Simulation summary

cubic tribarium tungstate (Ba3WO6) (Fm-3m)
functional: r²SCAN shifted to the HSE06 gap
direct absorption onset at α = 10 μm⁻¹: 5.17 eV
direct contribution to the absorption coefficient at 589 nm: 0.00 per μm
theoretical maximum power conversion efficiency of a 0.5 μm thick solar cell from direct absorption: 0.0 %

Hf2TiNi4Sb4 (I-42m)
functional: r2SCAN meta-GGA
shear elastic modulus: 71.2 GPa
elastic modulus: 179 GPa
Poisson ratio: 0.26
ρ_calc: 8.81 g/cm^3
hydrostatic bulk modulus: 123 GPa
universal anisotropy index A^U: 0.01